First-principles data

ordered Ba0.5Sr0.5PbO3 (No. 99) was studied in DFT-LDA, where its density of states within about 0.2 eV of the Fermi level equals 0.279 states/eV per atom.

titanium nickel silicide (TiNiSi2) (No. 123) was studied in DFT (PBEsol), where its density of states within about 0.2 eV of the Fermi level equals 0.473 states/eV per atom and its mean Fermi velocity equals 4.334 10⁵ m/s.

Within DFT-LDA, CsCl-type MgPd is found to have a density of states within about 0.2 eV of the Fermi level of 0.405 states/eV per atom.

Within DFT (PBEsol), TiRu3Al6 intermetallic (No. 38) (+2% (010) biaxial strain, out-of-plane dimension fixed) is found to have a density of states within about 0.2 eV of the Fermi level of 0.443 states/eV per atom, an energy relative to the unstrained cell of 12.80 meV/atom and a mean in-plane stress, positive in tension of 6.900 GPa.

Within DFT-LDA, yttrium scandium germanide (YScGe) (No. 139) is found to have a density of states within about 0.2 eV of the Fermi level of 1.276 states/eV per atom.

Within LAK, PbSrHfNbO6 (F-43m) is found to have a density of states within about 0.2 eV of the Fermi level of 0.345 states/eV per atom.

Within DFT (PBEsol), Ag (R-3m) is found to have a density of states within about 0.2 eV of the Fermi level of 0.277 states/eV per atom and a mean Fermi velocity of 12.93 10⁵ m/s.

Within DFT (PBEsol), scandium tantalum bismuth nitride (Sc2TaBiN4) (No. 187) is found to have a density of states within about 0.2 eV of the Fermi level of 0.261 states/eV per atom.

Within DFT (PBEsol), yttrium monotelluride (No. 187) is found to have a density of states within about 0.2 eV of the Fermi level of 1.321 states/eV per atom and a mean Fermi velocity of 2.726 10⁵ m/s.

MoReS3Se (No. 156) was studied in DFT-LDA, where its density of states within about 0.2 eV of the Fermi level equals 0.605 states/eV per atom and its largest spin moment on one atom equals 0.023 μB.

Within PW91, cobalt hafnium silicide (Co2HfSi2) (No. 139) (+2.4% isotropic strain within the (001) plane) is found to have a density of states within about 0.2 eV of the Fermi level of 0.631 states/eV per atom.

Within DFT (PBE), A15 trichromium silicide is found to have a density of states within about 0.2 eV of the Fermi level of 0.715 states/eV per atom.